At the r²SCAN+rVV10 level, an N atom (in C6H18N3Sn; bonded to 2 C and Sn) of the adsorbed product of the step O-H* + Sn(NMe2)4 → O-Sn(NMe2)3* + HNMe2 on α-cristobalite SiO2(101) slab with single (Q3) silanols at a coverage of 4.9 nm⁻² (surface concentration Γ = 0.61 nm⁻²) (remark: the product may have lower forms) shows a nitrogen–carbon bond length of 1.45 Å, a nitrogen–tin bond length of 2.02 Å and a height above the topmost non-hydrogen atom of the adsorbate-free surface of 3.1 Å.